First-principles data

trigonal In$_{2}$GaSiS$_{3}$ in #164 was studied in r²SCAN with independent particles and HSE06's gap, at long wavelengths, where its zero-frequency birefringence at the independent-particle level equals 0.107 and its n(0) (IPA) equals 2.69.

Within a fit to the RPA's screening (on r²SCAN's bands), cubic Cs$_{2}$BeTiO$_{4}$ (cesium beryllium titanium oxide) in #216 is found to have an inverse screening length of 1.36 Å⁻¹.

Within r2SCAN, TaMo8Fe in P4mm is found to have a volumetric mass density of 10.75 g cm⁻³, an energy of cohesion of 5.75 eV per atom and a total DOS at the Fermi energy of 0.593 per eV per atom.

Within Boltzmann equation in r²SCAN+U, monoclinic AlMoO$_{3}$ (aluminum molybdenum oxide) in #11 is found to have a proportion of κ$_{lat}$ due to intermode phonon tunnelling at 300 K (Boltzmann transport, r²SCAN+U) of 0.71 % and a mean fractional linewidth ⟨Γ/ω⟩ at T = 300 K from the r2SCAN+U phonon Boltzmann equation of 0.86 %.

orthorhombic titanium(III) oxide in #71 was studied in r2SCAN, where its net magnetic moment μ equals 0.0 μ_B/atom.

orthorhombic beryllium diphosphide in #33 was studied in HSE06, where its theoretical minimum vertical gap between the valence and conduction bands equals 2.54 eV, its volumetric mass density equals 2.41 g cm⁻³ and its E$_{hull}$ (compound itself excluded from the hull) equals 19 meV/atom. Experimentally, BeP2 (phase not stated) has a density of 2.49 g/cm³.

Within r²SCAN+U, tetragonal LiNi$_{2}$O$_{4}$ (lithium nickel oxide) in #141 is found to have a volumetric mass density of 4.84 g cm⁻³, an E$_{hull}$ (compound itself excluded from the hull) of 33 meV/atom and a total DOS at the Fermi energy of 0.44 per eV per atom.

Within r2SCAN, hexagonal Mg$_{2}$TiTaWN$_{5}$ in #186 is found to have a net magnetic moment μ of 0.0 μ_B/atom.

Within r2SCAN, tetragonal HfSn$_{2}$O$_{4}$ (hafnium tin oxide) in #135 is found to have a volume of 17 Å3/atom.

Within r2SCAN, fluorite-type thulium dihydride is found to have a volumetric mass density of 8.78 g cm⁻³ and a total DOS at the Fermi energy of 0.19 per eV per atom. Experimentally, it has a density of 8.61 g/cm³ (fluorite).

Within r²SCAN with independent particles and r²SCANh's gap, at 589 nm, LaAgTi2O6 in Cmmm (gap: own, wavelength: 589, thickness: 500) is found to have a sub-direct-gap refractive index n(589 nm) of 2.50 and an optical birefringence at λ = 589 nm (provided ħω is below the direct bandgap) of 0.024.

SrCa4Ir in C2/c was studied in r2SCAN, where its volume equals 39 Å3/atom.

Within DD-RSH-CAM with spin-orbit coupling, tetragonal BeSiB$_{2}$As$_{4}$ in #82 is found to have a theoretical VBM–CBM gap of 1.3 eV.

hexagonal NbMoC$_{2}$ (niobium molybdenum carbide) in #194 was studied in r2SCAN, where its net magnetic moment μ equals 0.0 μ_B/atom.

the (010) orthorhombic GaSeCl surface in #31 was studied in r²SCAN+rVV10, where its specific surface energy equals 0.1 J m⁻².

Within r2SCAN, triclinic Ga$_{2}$Al$_{3}$SeI$_{9}$ in #1 is found to have a volume of 45 Å3/atom.